First-principles data

## cyclo[C(CH2CH3)CH2CH2CH2CH2CH]* → cyclo[C(CH2CH3)CH2CH2CH2CHCH]* + H* on Mo(110)
r²SCAN+rVV10//rev-vdW-DF2 results
remark: not checked against measurements
Δ_rE for separately adsorbed species: -0.65 eV